First-principles data

## a-InGaO (In:Ga = 2:1), In atom (bonded to 5 O; to 6 O without the defect; 3.71 Å from the defect) at interstitial H (charge -1; as H on metal; nearest metals Ga at 1.6 Å, In at 2.3 Å, In at 2.9 Å, In at 3.5 Å and In at 3.6 Å)
r2SCAN meta-GGA results
remark: not checked against measurements; a learned potential made the glass; usually not the lowest form at this charge; includes a lasting rearrangement of the glass; without the cell's charged background, about 0.2 eV higher per unit of positive charge; with the core hole its sign may differ
In 1s binding energy shift without final-state effects, relative to the In average in the defect-free film: -0.17 eV
In 1s binding energy shift without final-state effects, relative to the same atom in the absence of the defect: 0.12 eV